r²SCAN-D4//ωB97X-D3(BJ) run on WF₂Cl + F⁻ channel of DEA to gaseous WF₃Cl (remark: not checked against measurements; a ground state's spin is unsure) finished: thermochemical threshold at 0 K = 2.02 eV
B2GP-PLYP-D3(BJ)//ωB97X-D3(BJ) run on gas-phase dissociative ionization e⁻ + TaCl4(OPh) → TaCl3(OPh) + Cl⁺ + 2 e⁻ (remark: not checked against measurements) finished: thermochemical threshold at 0 K = 16.92 eV